Task: estimate the transition-state theory on rev-vdW-DF2//r2SCAN+rVV10 result for the ligand transfer F* + In(CH3)3 → CH3* + InF(CH3)2, which hands CH3 to a top Si atom (originally bonded to 3 O and 1 F) on α-cristobalite SiO2(101) with an F coverage of 4.9 nm⁻² (1.63 nm² cell) (remark: r2SCAN+rVV10 missed its lab check on barriers).
Answer: base-10 logarithm of the forward rate per unoccupied site in s⁻¹, from the gas at 1 Torr, 150 °C -7.7, base-10 logarithm of the forward rate per unoccupied site in s⁻¹, from the gas at 1 Torr, 250 °C -6.4, base-10 logarithm of the forward rate per unoccupied site in s⁻¹, from the gas at 1 Torr, 350 °C -5.4, log10 of the first-order rate constant in s⁻¹ for reaction of the adsorbed reactant at 150 °C 0.7, log10 of the first-order rate constant in s⁻¹ for reaction of the adsorbed reactant at 250 °C 2.6 and log10 of the first-order rate constant in s⁻¹ for reaction of the adsorbed reactant at 350 °C 3.9

Task: estimate the HSE06-D3(BJ)//r2SCAN+rVV10 result for the reaction Sn* + 4 F* + SiCl4(g) → Sn vacancy + SnF3Cl(g) + SiFCl3(g) at a top Sn atom (originally bonded to 6 F) on (001) surface of SnF4 (1.65 nm² cell) (remark: r2SCAN+rVV10 missed its lab check on which materials etch).
Answer: overall reaction energy per atom removed 3.11 eV

Task: estimate the r2SCAN ΔSCF on r2SCAN+rVV10 geometries result for an N atom (in H8NSi3; bonded to 3 Si, and to Zn of the surface) of reacted trisilylamine (split into H8NSi3 (on O and Zn) and H (on Ga)) on bare amorphous InGaZnO4 (coverage 0.86 per nm²) (remark: not checked against measurements; one small patch, and a learned potential made the glass; other products may be lower).
Answer: N 1s chemical shift referenced to the nitrogen atom bonded to 3 Si in the free SiH3(NSi2H6) molecule 0.75 eV, initial-state term of ΔEB(N 1s) relative to N attached to 3 Si in SiH3(NSi2H6) gas 2.18 eV and screening term in ΔEB(N 1s) relative to N bound to 3 Si in SiH3(NSi2H6)(g) -1.43 eV

Q: What does LAK on r2SCAN geometries give for an In atom (bonded to 5 O at 2.10 to 2.23 Å) in amorphous In-Ga-Zn oxide (In:Ga:Zn = 2:2:1) (defect-free, quenched sample 5) (remark: such values missed their lab check, which had only other elements; a learned potential made the glass; the sign means little, as η is near 1)?
A: The C_Q (e²qQ/h) of ¹¹⁵In is -186 MHz.

Q: What does LAK on r2SCAN geometries give for an In atom (bonded to 5 O; to 6 O without the defect; 2.71 Å from the defect) at an O vacancy (charge 0; the missing O was bonded to 3 In and 1 Ga; nearest metals In at 1.7 Å, In at 2.0 Å, Ga at 2.2 Å, In at 2.7 Å and Ga at 3.3 Å) in a-InGaO (In:Ga = 2:1) (remark: such values missed their lab check, which had only other elements; a learned potential made the glass; includes a lasting rearrangement of the glass)?
A: The C_Q (e²qQ/h) of ¹¹⁵In is 246 MHz.

Task: estimate the optB88-vdW//rev-vdW-DF2 result for the dissociation of adsorbed CH2C(O)CHCCHC into adsorbed CHC(O)CHCCHC and H on Ru(0001) (remark: not checked against measurements).
Answer: reaction energy with each species adsorbed separately 0.35 eV

Task: estimate the rev-vdW-DF2 result for BH2 on O-precovered Mo(110) (8.0 O/nm²) (1.12 nm² cell).
Answer: shortest adsorbate-to-substrate B–Mo bond distance 2.17 Å, shortest adsorbate-to-substrate H–Mo bond distance 2.15 Å and d_B–H of the adsorbed species 1.22 Å

Task: estimate the DD-PBE0 on HSE06 geometries result for Cr_Hf in monoclinic HfO2 (charge +2, spin 1, about C1 symmetry, nucleus: Cr with 6 O at 1.65 to 2.18 Å, part of the defect and with the most spin) (remark: not checked against measurements; a lower, rearranged state exists; the sign means little, as η is near 1).
Answer: ⁵³Cr quadrupole coupling constant 13.3 MHz

Q: What does DFT-r2SCAN give for Nb_Si in Si (remark: may be far off, from a poor partition)?
A: The Bader charge on Nb for defect charge state q = +1 is 0.86 e, the Bader charge on Nb for defect charge state q = 0 is 0.83 e and the Bader charge on Nb for defect charge state q = -1 is 0.80 e.

Q: What does harmonic transition-state theory on RPBE//rev-vdW-DF2 give for the dissociation of adsorbed CH2CH into adsorbed C2H2 and H on Rh(211)?
A: The log10(kf/s⁻¹) at 200 °C is 6.8, the log10(kf/s⁻¹) at 300 °C is 7.8, the log10(kf/s⁻¹) at 400 °C is 8.5 and the common logarithm of the rate constant of the back reaction in s⁻¹ per site, at 300 °C and unit coverages is 6.0.

Q: What does r2SCAN+rVV10//rev-vdW-DF2 give for the reaction IrH(CO)4(g) → Ir(s) + 7/4 C(s) + 2 CO2(g) + 1/4 CH4(g) (remark: this method missed its lab check, putting depositions too far uphill)?
A: The ΔEel for the reaction is -2.81 eV, the reaction free energy at 200 °C with each gas at 1 bar is -3.07 eV, the reaction free energy at 300 °C with each gas at 1 bar is -3.14 eV and the reaction free energy at 400 °C with each gas at 1 bar is -3.21 eV.

Task: estimate the r2SCAN+rVV10 on rescaled rev-vdW-DF2 geometries result for N in place of one Ti atom 3.1 Å below the Si/Ti-terminated TiSi(210) surface (axes b < c < a, N relaxes off the site) (remark: the same calculation in rev-vdW-DF2 missed its lab check on pure metals).
Answer: ΔE_sub (N from NH3(g) − 3/2 H2(g), Ti to Ti(s)) 3.45 eV and solute segregation energy (zero at the corresponding site 5.1 Å deep, negative where this site is more stable) -0.74 eV